TiNbRu2 (space group P4/mmm), +1.2% shear strain between [100] and [001]
functional: DFT-HSE06
density of states within about 0.2 eV of the Fermi level: 0.533 states/eV per atom
mean Fermi velocity: 4.836 10⁵ m/s
energy relative to the unstrained cell: 0.677 meV/atom
shear stress: 1.206 GPa

akimotoite (MgSiO3) (space group R-3), +1.5% uniaxial strain along [1-100]
functional: rev-vdW-DF2
theoretical smallest direct gap: 6.091 eV
measured: unstrained MgSiO3 (enstatite, Pbca): band gap = 8.8 eV (300 K, normal-incidence specular reflectance)

PdPtH6 (space group R-3)
functional: mBEEF
density of states within about 0.2 eV of the Fermi level: 0.120 states/eV per atom

Ba3Zn2 (space group P-3m1, No. 164)
functional: PET-OMAD-S (machine-learned potential)
bulk modulus: 16 GPa

lanthanum sulfofluoride (space group P63/mmc, No. 194)
functional: PBEsol+D3(BJ)
energy relative to the P4/nmm structure: 40.46 meV/atom

Ba4N2HI (space group R-3m, No. 166)
functional: DFT-HSE06
theoretical smallest direct gap: 2.056 eV
hole mass (harmonic mean over directions): 1.369 m_e
shear modulus (Hill average): 18.62 GPa
Young's modulus (Hill average): 47.68 GPa
elastic constant C11: 64.70 GPa
elastic constant C12: 27.83 GPa

PbGeO4 (space group I41md)
functional: DFT-PBEsol
volume: 11.8 Å³ per atom

HfZr2 (space group P6/mmm, No. 191), -0.5% biaxial strain parallel to (0001)
functional: SevenNet-l3i5 (machine-learned potential)
remark: without LO-TO splitting
top optical phonon: 161 cm⁻¹